DFT results

Calculations on monoclinic Li2DySbS4 (space group No. 10) with r2SCAN meta-GGA yield an average electron effective mass of 0.45 m0. With r2SCAN meta-GGA, we obtain for hexagonal K6BaO4 (space group No. 186) an average electron effective mass of 0.55 m0. With r2SCAN meta-GGA, we obtain for SrPd2Cu3 (space group P6/mmm) a reflectance trough wavelength of 440 nm and a minimum reflectance of the dip of 45 %. With r2SCAN meta-GGA, we obtain for ZrInAl2 (space group I-4m2) a ΔH_f of -0.41 eV atom⁻¹. With r2SCAN+rVV10, we obtain for orthorhombic TlEuCl3 (space group No. 63) a magnitude of the Eu spin magnetic moment with spin-orbit coupling of 6.81 μ_B and a net μ_spin (SOC) of 6.98 μB per formula unit. Calculations on orthorhombic Pd2Bi (space group No. 63) with r2SCAN meta-GGA yield a ΔH_f of -0.23 eV atom⁻¹. With r2SCAN meta-GGA, we obtain for Ni6AlSn (space group P4/mmm) a n(Sn 5p) per atom summed over filled states of 2.9 and a centre of gravity of the occupied Sn 5p states with respect to the Fermi energy of -4.60 eV. With r2SCAN meta-GGA, we obtain for monoclinic KAu(IO3)4 (space group No. 5) a ΔH_f of -0.46 eV atom⁻¹. Calculations on EuScIn6 (space group P4/mmm) with r2SCAN meta-GGA yield a ΔH_f of -0.45 eV atom⁻¹. With r2SCAN+rVV10, we obtain for (H3O)VF6 (space group P-1) an E_hull of 0.0 meV per atom, an E_coh of 4.09 eV atom⁻¹ and a D_calc of 2.81 g/cm^3. Calculations on tetragonal YRhSb2 (space group No. 129) with r2SCAN meta-GGA yield a total DOS at the Fermi energy calculated with SOC of 0.57 per eV per atom. Calculations on monoclinic K3AgF7 (space group No. 8) with HSE06 hybrid DFT yield a largest absolute integrated magnetization in any Ag atomic sphere of 0.38 μ_B and a largest absolute integrated magnetization in any F atomic sphere of 0.26 μ_B.